Calculated properties

Compound  Space group  Functional  Result
CuPtCl4  C2/c  r2SCAN+U+rVV10  sizes of spin moments (with spin-orbit coupling, Cu) 0.55 μB
K$_2$Pu$_2$O$_7$  P2$_1$/m, monoclinic  r2SCAN+U  sizes of spin moments (with spin-orbit coupling, Pu) 1.60 μB; net spin moment (with spin-orbit coupling) 3.70 μB per formula unit